crystal  symmetry  case  functional  remark  result
substitutional Si_(1−x)Pb_x (Fd-3m, x = 3.12%, [Pb] = 1.5×10²¹ cm⁻³)  -  periodic dopants in the neutral charge state, lattice vectors of the r2SCAN-relaxed undoped host, spin-orbit effects omitted  HSE06 on r2SCAN geometries  not checked against measurements  cell volume times rms matrix element of the dopant potential between conduction states separated by 1.15 Å⁻¹ and lying 0.13 eV from the band edge 31 eV Å³
tetragonal Mo₂N  -  -  GGA-PBEsol  not checked against measurements; the lattice has imaginary phonons at 295 K in one or more functionals  ballistic conductance per unit area across the (001) plane 0.910 ×10¹⁵ S/m²; ballistic conductance per unit area across the (100) plane 0.986 ×10¹⁵ S/m²; ballistic conductance per unit area across the (110) plane 0.979 ×10¹⁵ S/m²; ballistic conductance per unit area across the (101) plane 0.980 ×10¹⁵ S/m²; ballistic conductance per unit area across the (111) plane 0.982 ×10¹⁵ S/m²; ⟨G/A⟩ in the ballistic limit, averaged over all plane normals 0.971 ×10¹⁵ S/m²
the gas-phase dissociation GeH2I⁺ → GeHI + H⁺  -  -  ωB97M-V//ωB97X-D3(BJ)  not checked against measurements  ΔE_diss(0 K) 7.66 eV
Si–N bond cleavage in SiH₃–NHSiH₃ (cluster model of H-rich nitride or polysilazane) by HF with H₃O⁺ in aqueous solution  -  with 3 extra water molecules treated explicitly, 1 mol L⁻¹ preassembled etchant, via an associative pathway  ωB97M-V/SMD//B3LYP-D4  this method missed its lab check; ωB97M-V's Si-N barriers are far below those from measured etch rates  activation free energy at 25 °C (largest rise from the reactants or any earlier minimum) 24.4 kJ mol⁻¹; base-10 logarithm of the per-bond Eyring rate in s⁻¹ at 25 °C and a pre-associated etchant concentration of 1 mol L⁻¹ 8.5
t-ZrO₂:Ca (P42/nmc) with 3.12% Ca on the cation sublattice and 1.56% charge-compensating V_O on the O sublattice  -  epitaxial constraint: polar phase (001), biaxial strain -2%, orientation of lowest energy for this phase, 1 SQS, Zr₃₁CaO₆₃  r2SCAN meta-GGA  the same calculation in r2SCAN+rVV10 missed its lab check  energy referenced to the polar Pca21 film 11.8 meV per formula unit
monoclinic (P21/c) ZrO2 with Y on 6.25% of the cation sites and compensating vacancies on 1.56% of the O sites  -  clamped to the polar phase's (111) plane at +3% biaxial strain, in its own lowest orientation, one quasi-random Zr30Y2O63 cell  GGA-PBEsol  not checked against measurements  smallest pseudocubic lattice constant 5.013 Å; intermediate pseudocubic lattice constant 5.170 Å; longest pseudocubic lattice parameter 5.358 Å
Pd₃S  Cmcm, orthorhombic  r²SCAN geometry, b < c < a setting  PBEsol + Boltzmann transport with a constant mean free path  not checked against measurements  three-axis average of the transverse orbital MR at a field-mean free path product of 100 T nm 3.4 %; three-axis average of the transverse orbital MR at a field-mean free path product of 1000 T nm 63 %; ordinary (orbital) longitudinal magnetoresistance averaged over three axes at a field–mean-free-path product of 100 T nm 1.6 %; ordinary (orbital) longitudinal magnetoresistance averaged over three axes at a field–mean-free-path product of 1000 T nm 27 %
amorphous In-Ga-Zn oxide (In:Ga:Zn = 5:1:3)  -  In atom (neighbours O at 2.15, 2.25, 2.31, 2.38 and 2.43 Å; H at 1.85 Å; nearest metal Zn at 2.90 Å; 1.74 Å from the defect) at an O vacancy holding one H (charge -1; as H on metal; the missing O was bonded to 3 In and 1 Zn; nearest metals In at 1.7 Å, Zn at 2.1 Å, In at 2.5 Å, In at 2.6 Å and In at 3.4 Å)  HSE06 on r2SCAN geometries  such values missed their lab check, which had only other elements; a learned potential made the glass; it may ionize in a larger cell; metals trap two of the electrons, and in HSE06 such forms are almost never as stable as charge +1  ¹¹⁵In NQCC (C_Q) 283 MHz; asymmetry parameter η of the electric field gradient tensor 0.46
interstitial H near the a-HfO₂/a-Al₂O₃ interface  -  amorphous Al₂O₃ layer, 1.4 Å away from interface 2, bonded to 1 oxygen when the charge is +1 and to 2 hafnium when it is -1, Fermi level at the top of the valence band of amorphous HfO₂, with respect to H₂ molecules  HSE06 hybrid DFT  one site in one model; not checked against measurements  E_form(q = +1) -2.76 eV
dissociative (e,2e) reaction of gas-phase Hf(O)H₂ leading to neutral HfH₂ and the O⁺ ion  -  -  CCSD(T)//ωB97X-D3(BJ)  not checked against measurements  thermochemical onset at 0 K 21.41 eV
Ru on Mo(110)-supported pseudomorphic bilayer Pd (one adatom)  -  -  r2SCAN+rVV10  this method missed its lab check on metal adatoms; the added element's arrangement is assumed; one such structure, met by chance  adsorption energy from the free atom, once it has entered or rearranged the surface -4.730 eV
Ta  Im-3m  free-standing 1.4 nm thick (110) film, 6 atomic layers, 300 K, current along [1-1-1]  RPBE on rescaled r2SCAN geometries  not checked against measurements  width-normalised Sharvin conductance G_Sh/W 23.9 G₀/nm; specific ballistic conductance G_b/A 1.31 ×10¹⁵ S/m²; ratio of ballistic conductance per cross-sectional area to that of the bulk 0.772; electrical conductivity normalized to the bulk value for the same constant relaxation time 0.605
bare Co(0001) surface  -  inhibitor layer of butylphosphonic acid (bound by BuPO3H2 → PC4H10O3* + ½ H2), supercell area 1.47 nm², surface density 0.7 molecules per nm²  r2SCAN+rVV10  -  van der Waals surface coverage 0.26; maximum opening diameter 8.1 Å; average adsorbate height above the surface (to the top atom of each molecule) 5.2 Å
gas-phase EI fragmentation pathway C₃H₈ + e⁻ → [C₂H₅]⁺ + CH₃ + 2e⁻  -  parent molecule: propane  ωB97M-V//ωB97X-D3(BJ)  -  thermochemical onset at 0 K 11.76 eV
α-Al₂O₃  R3̄c, rhombohedral  Mg replacing Al, net charge -1 e  r2SCAN meta-GGA  such values missed their lab check  O 1s ΔBE (initial state, defective minus perfect crystal, 3-atom average at 1.9 Å from the defect center) -0.99 eV; O 1s ΔBE (initial state, defective minus perfect crystal, 3-atom average at 2.1 Å from the defect center) -0.90 eV; O 1s ΔBE (initial state, defective minus perfect crystal, 2-atom average at 3.2 Å from the defect center) -0.39 eV
ZnGaInO₄  P2/m, monoclinic  N interstitial defect, ordered cation arrangement, net magnetization 1 μB (q = +2), 2 μB (q = +1), local-minimum rather than ground-state structure for q = +2  DD-r2SCAN  one charge is never the lowest (negative U); from an extrapolated curve; such barriers missed their lab check, and real ones can be far lower  Marcus barrier for conduction-band electron capture by the +2 charge state 0.20 eV; classical hole-capture energy barrier from the crossing of the configuration-coordinate curves, initial charge +1 0.07 eV; Marcus activation energy for hole capture by the defect in charge state +1 0.07 eV
MoSi₂(101̄1) surface reaction CH₃CH₂CH* → CH₃CH₂C* + H* (hexagonal crystal structure, Si-terminated slab)  -  -  harmonic transition-state theory on rev-vdW-DF2  this method missed its lab check on barriers  log10 k_fwd (s⁻¹) at 200 °C 6.0; log10 k_fwd (s⁻¹) at 300 °C 7.3; log10 k_fwd (s⁻¹) at 400 °C 8.1; log10 of the reverse rate coefficient in s⁻¹ per surface site at 300 °C, for unit coverages of the reacting species 8.2
normally bonded Si-Si pair close to the interface in SiO₂-on-Si(001) model 2  -  1.9 Å into the Si from interface 1, total charge 0, reaction: Si-Si + H2 → Si-H + H-Si  HSE06 hybrid DFT  one path at one site in one model; not checked against measurements  energy of the initial state with respect to the neutral site plus free H₂ 0.16 eV; saddle-point energy relative to the neutral site and H₂ at infinite separation 2.04 eV; final-state energy on the reaction path, measured from the unreacted neutral site and isolated H₂ 0.03 eV
h-BN-like bulk GaN (layers kept flat) with 2.08% cation-site Mg and 2.08% anion-site O substitution  -  zero external stress, random alloy modelled by one Ga₄₇MgN₄₇O SQS  r2SCAN meta-GGA  not checked against measurements  relative energy (wurtzite phase = 0) 473.6 meV per formula unit
Au₂Ba  P6/mmm, hexagonal  geometry optimized at the r²SCAN level  LAK + Boltzmann transport with a constant mean free path  not checked against measurements  three-axis average of the transverse orbital MR at a field-mean free path product of 100 T nm 1.3 %; three-axis average of the transverse orbital MR at a field-mean free path product of 1000 T nm 44 %; ordinary (orbital) longitudinal magnetoresistance averaged over three axes at a field–mean-free-path product of 100 T nm 0.83 %; ordinary (orbital) longitudinal magnetoresistance averaged over three axes at a field–mean-free-path product of 1000 T nm 13 %
Y–Hf pair (neutral atoms, isolated)  -  lowest electronic state found, unrestricted calculation  scalar-relativistic Hartree-Fock  unlike r2SCAN's  2M_S at R = 1 Å 3; 2M_S at R = 1.4 Å 5; 2M_S at R = 1.5 Å 5; 2M_S at R = 1.6 Å 5; 2M_S at R = 2.2 Å 3
α-quartz SiO₂  -  P replacing Si, charge 0, spin 1/2, about C2 symmetry, nucleus: Si with 4 O at 1.60 to 1.63 Å, 3.06 Å from the atom with the most spin, mean of 2 alike  DD-PBE0 on HSE06 geometries  this charge is never the stable one; the isotropic part lacks core polarization  isotropic HFCC of ²⁹Si 0.85 MHz; axial component b of the ²⁹Si hyperfine tensor (A∥ = a + 2b) 0.24 MHz
stack of HfO₂ (monoclinic, (010) orientation) between TiN(001) electrodes with its oxygen content raised by 3.7 atoms/nm²  -  added C atom (bonded to 1 Ti at 1.88 Å and 3 Hf at 2.22 to 2.38 Å; 2.2 Å into the monoclinic HfO2(010) from the electrode's outer plane) at C on O's site (2.2 Å into the monoclinic HfO2(010) from the electrode's outer plane) in a stack  LAK ΔSCF on r2SCAN geometries  atoms' shifts narrowly missed their lab check; one small model of the interface; the oxide's binding energies are probably too high  C 1s binding energy relative to the Fermi level, calibrated to one measured line 280.88 eV
HfN  Fm3̄m, cubic  random substitution of nitrogen by sulfur, 12.0 defects per 100 lattice sites, i.e. 24% of the N sublattice  r2SCAN on PBEsol geometries  -  approx. Hf share of PDOS(E_F) 85 %; approx. N share of PDOS(E_F) 12 %; approx. S share of PDOS(E_F) 3 %